Task: estimate the r2SCAN+rVV10 result for LiMo<sub>4</sub>N<sub>16</sub>Ta<sub>8</sub> (space group P4/mmm, no. 123).
Answer: bulk modulus 329 GPa

Q: What does r2SCAN meta-GGA give for N<sub>2</sub>O<sub>3</sub>Zr<sub>3</sub> (space group Cmcm, no. 63)?
A: The bulk modulus is 184 GPa.